- PtNi2CuRu4 (P4mm): r²SCAN volume 12.8 Å³/atom
- Ca3Zn3Cd (Imm2): PET-MAD-S 1.6 (machine-learned potential) volume 25.0 Å³/atom